At the MACE-MPA-0 (machine-learned potential) level, Ca2La2O2S3 (C2/m) (remark: without LO-TO splitting) shows a maximum zone-center phonon frequency (no LO-TO splitting) of 493 cm⁻¹.

At the DFT (LDA) level, GePb$_{5}$C$_{2}$ (Pmm2) (remark: without LO-TO splitting) shows a maximum zone-center phonon frequency (no LO-TO splitting) of 579 cm⁻¹.

At the DFT-HSE06 level, SrNbNO$_{2}$ (I4cm) (uniaxial strain ∥ [110]: +1%) (remark: without LO-TO splitting) shows a maximum zone-center phonon frequency (no LO-TO splitting) of 962 cm⁻¹.

According to DFT-r2SCAN, Rb$_{3}$AuSeS (R3c) (remark: without LO-TO splitting) has a maximum zone-center phonon frequency (no LO-TO splitting) of 334 cm⁻¹.